| compound | space group | system | functional | remark | result |
|---|---|---|---|---|---|
| monoclinic HfO2(-111) with hydroxyl coverages of 2.3 OH/nm² (terminal) and 2.3 OH/nm² (bridging) | - | reaction O-H* + RuCp2 → O-Ru(C5H5)* + CpH (first ligand exchange), 1.31 nm² surface cell | HSE06-D3(BJ)//r2SCAN+rVV10 | not checked against measurements; the reference surface relaxed to a lower form | E_ads of the unreacted molecule (negative = bound) -0.96 eV; reaction energy from separated reactants to separated products 2.14 eV; E_rxn at the most stable site found (separated products vs. separated reactants) 0.75 eV; energy of reaction from isolated reactants to adsorbed products, before any product desorbs 0.63 eV; desorption energy E_des (gaseous product) 1.51 eV |
| amorphous indium gallium zinc oxide with an atomic ratio of In:Ga:Zn = 2:2:1 | - | O atom (bonded to 1 In, 1 Ga and 2 Zn; 3.87 Å from the defect) at interstitial H (charge +1; as a hydroxyl; nearest metals Ga at 2.5 Å, Ga at 2.5 Å, In at 2.6 Å, Ga at 2.7 Å and In at 3.1 Å) | r²SCAN | such values missed their lab check; a learned potential made the glass | ¹⁷O QCC (C_Q) 1.91 MHz; EFG tensor asymmetry 0.79 |
| Ga⁻ production from gas-phase GaBr by electron attachment with Br atom loss | - | - | B2GP-PLYP-D3(BJ)//ωB97X-D3(BJ) | not checked against measurements; an atom's spin-orbit lowering may be too small | 0 K thermochemical threshold energy 4.01 eV |
| the aqueous cleavage of the Si-N bond of Si(NH2)3-NHSi(NH2)3 (a cluster model of silicon nitride) by HF2⁻ | - | 3 further explicit waters, etchant at 1 mol/L, associative path | ωB97M-V/SMD//B3LYP-D4 | this method missed its lab check; probably overstates the barrier, as another protonated group would leave first; ωB97M-V's Si-N barriers are far below those from measured etch rates | gas-phase electronic contribution to ΔG‡ at 25 °C 16.2 kJ mol⁻¹; solvation contribution to the Gibbs free energy of activation (implicit solvent, 25 °C) 52.1 kJ mol⁻¹; contribution of the zero-point energy change to the free energy of activation at 25 °C -13.5 kJ mol⁻¹; ΔH_therm contribution to ΔG‡(25 °C) -1.3 kJ mol⁻¹; entropic barrier −TΔS‡ at 25 °C 2.8 kJ mol⁻¹ |
| w-AlN:In with In at 16.7% of cation sites, filling adjacent (0001) cation layers successively | - | relaxed lattice, Al40In8N48 simulation cell, single ferroelectric domain | r²SCAN | not checked against measurements | stiffness matrix element C11 355 GPa; stiffness matrix element C12 127 GPa; stiffness matrix element C13 104 GPa; stiffness matrix element C33 368 GPa; stiffness matrix element C44 98 GPa |
| tungsten vacancy in free-standing single-layer 2H-WTe2 | - | - | rev-vdW-DF2 | such values missed their lab check | (1−/2−) charge transition level above the VBM 1.41 eV; (1−/2−) charge transition level below the CBM -0.31 eV; CTL (-1/-2) w.r.t. vacuum -3.49 eV |
| surface dissociation step CH3CN* + * → CH2CN* + H* on N/Ti-terminated TiN(100) | - | - | harmonic transition-state theory on optB88-vdW//rev-vdW-DF2 | the same calculation in rev-vdW-DF2 missed its lab check on barriers | log10(kf/s⁻¹) at 200 °C 1.7; log10(kf/s⁻¹) at 300 °C 3.5; log10(kf/s⁻¹) at 400 °C 4.7; log10 kb (s⁻¹ per site, unit coverages) at 300 °C 3.3; log₁₀ of the surface reaction probability per collision from the gas phase at 300 °C -5.8 |
| ligand exchange reaction [Pb(H2O)6]²⁺ + C2H3N3 → [Pb(C2H3N3)(H2O)5]²⁺ + H2O in water | - | ligand, in any protonation state: 1,2,4-triazole | r2SCAN-D4/SMD//B3LYP-D4 with 12 explicit outer waters | the same calculation in ωB97M-V/SMD missed its lab check; the method's mean absolute error on like measurements is 1.9 log units | log K for binding at 25 °C 1.5 |
| gaseous Al(EtCp)Me2 | - | name: (ethylcyclopentadienyl)dimethylaluminium | PBE0-D3(BJ)//ωB97X-D3(BJ) | not checked against measurements; the ion is at best metastable | electron affinity (adiabatic, anion rearranged) 0.03 eV; VDE of the rearranged anion 1.15 eV |
| amorphous Al2O3 with 7.2 OH per nm² | - | reaction C4H4N* + H2 → pyrrole + H* at a full inhibitor layer of pyrrole (bound by pyrrole + OH* → C4H4N* + H2O; 2.7 per nm²), 1.11 nm² cell, gas at 10 Pa | transition-state theory on r2SCAN+rVV10 | this method missed its lab check on layers' densities and losses; a higher saddle may lie on the way; one patch of a glass that a learned potential made; the slab has a lower form | Arrhenius Ea of the reaction from the adsorbed state at 250 °C 1.70 eV; log10 A (s⁻¹), reaction from the adsorbed state, 250 °C 10.9; log10 of the surface reaction rate constant relative to the adsorbed state, k in s⁻¹, T = 250 °C -5.4; log10 of the rate constant of the reverse reaction in s⁻¹ at 250 °C 6.4; base-10 logarithm of the reactive sticking coefficient, 250 °C -18.8 |
| free pair of neutral sodium atoms | - | lowest electronic state found, head-on collision, vs. center-of-mass energy | scalar-relativistic MP2 | not checked against measurements | r_min at 1000 eV 0.3276 Å; r_min at 3000 eV 0.1955 Å |
| decomposition of adsorbed Ir(CO)3 to adsorbed Ir(CO)2 and adsorbed CO on the Ir(111) surface | - | - | rev-vdW-DF2 | - | dTS(Ir-C), breaking bond 2.45 Å; imaginary frequency of the transition state (magnitude, rigid slab) 138 cm^-1; transition-state net Bader charge of the adsorbate -0.02 e; change in forward activation energy on including zero-point energy -0.01 eV |
| Ir ad-cluster of 5 atoms on Cu(100) | - | no chemical reaction with the support | r2SCAN+rVV10 | this method missed its lab check; a larger cell may hold a lower, longer shape | energy of the heaped or upright form less the flat-lying form 0.76 eV |
| amorphous AlOF | - | reaction Al* + 3 F* + 2 HCl(g) → Al vacancy + AlFCl2(g) + 2 HF(g) at a top Al atom (originally bonded to 4 F and 2 O), after surface restructuring, in a cell of 1.39 nm² | ωB97M-V//r2SCAN+rVV10 | r2SCAN+rVV10 missed its lab check on which materials etch; one site of one small amorphous model | overall reaction energy, normalised to the number of atoms removed 5.83 eV |
| beta-silicon nitride | - | V_N-V_Si, N site, CN = 3 (Si), d_avg = 1.73 Å, M = 1 μB (q = -2), 0 μB (q = -3) | DD-r2SCAN | one charge is never the lowest (negative U); such values missed their lab check | vertical emission energy for recombination of a conduction band electron with the defect in charge state -2 2.95 eV; vertical photoionisation energy for electron release from charge state -3 4.78 eV; vertical emission energy for radiative hole capture at charge state -3 2.17 eV; E_abs for hole photoemission to the valence band from q = -2 (vertical) 4.00 eV |
| diamond cubic Si | Fd-3m | Ge on Si's site next to Zn on Si's site, charge +1, spin 3/2, about C3v symmetry, nucleus: Si with 4 Si at 2.36 Å, 5.92 Å from the atom with the most spin, mean of 3 alike | DD-PBE0 on HSE06 geometries | the ground state is unsure; probably depends on the cell's size; sensitive to the k-mesh | Voronoi atomic spin population ρ 0.033 electrons |
| LuPdIn | P-62m | r²SCAN geometry | r²SCAN | - | average carrier speed at the Fermi level 5.25 ×10⁵ m/s |
| the reaction SiH2N(CH3)2* → SiHN(CH3)2* + H* on Ni-terminated δ-Ni2Si(100) (axes b < a < c) | - | - | optB88-vdW//rev-vdW-DF2 | the same calculation in rev-vdW-DF2 missed its lab check | barrier height from the adsorbed reactant to the transition state 0.27 eV |
| single Ta atom on freestanding monolayer 1H-MoS2 with a top-and-bottom S pair both substituted by O | - | as-landed position, N_sheet = 81 with PBC | HSE06+rVV10 on r2SCAN+rVV10 geometries | - | HOMO level, with the atom-side vacuum level as zero -4.85 eV; absolute LUMO level on the vacuum scale, atom side -4.11 eV |
| vanadium on W's site in free-standing monolayer 2H-WS2 | - | - | HSE06 | - | thermodynamically stable charge state with the Fermi level at mid-gap -1 e; most positive stable charge state 0.00 e; lower limit of the stable charge-state range -1 e |
| gas-phase dissociative ionization e⁻ + WCp(CO)(NO) → WCp(CO) + NO⁺ + 2 e⁻ | - | - | B2GP-PLYP-D3(BJ)//ωB97X-D3(BJ) | not checked against measurements; a ground state's spin is unsure | 0 K thermochemical threshold energy 14.03 eV |
| surface reaction CH3C(CH2)CH2(ads) → tmm(ads) + H(ads) on Ru(10-15) | - | tmm: trimethylenemethane | RPBE//rev-vdW-DF2 | - | barrier height from the adsorbed reactant to the transition state 0.60 eV |
| diamond-cubic germanium | Fd-3m | P_Ge-V_Ge, at the measured lattice, charge -3, atom: Ge with 5 Ge at 2.50 to 3.22 Å, 2.0 Å from the defect | PBEsol ΔSCF on r2SCAN geometries | such values missed their lab check; one k-point can split like atoms by about 0.3 eV; less sure, as charge may have moved towards the hole | Ge 2p core-level shift relative to the perfect crystal -1.10 eV |
| OH-covered wurtzite CoO(0001) (5.7 bridging OH/nm²) as a model for the native oxide on Co | - | reaction C6H6N* + H* → aniline at a full inhibitor layer of aniline (bound by aniline + OH* → C6H6N* + H2O; 3.6 per nm²), 1.40 nm² supercell | rev-vdW-DF2//r2SCAN+rVV10 | r2SCAN+rVV10 missed its lab check on layers' densities and losses; this method nearly closes the oxide's gap | reaction energy to the adsorbed products 0.33 eV |